Simulation summary

unsupported 6-cation-layer slab model of the rutile (P42/mnm) GeO2 (101) surface, lateral cell dimensions optimized, as-cut areas used, no adsorbates by one-shot HSE06 on r²SCAN+rVV10 orbitals and geometries (remark: not checked against measurements; the k-mesh can miss a band edge) → E_vac − E_CBM(bulk) averaged over both faces 5.20 eV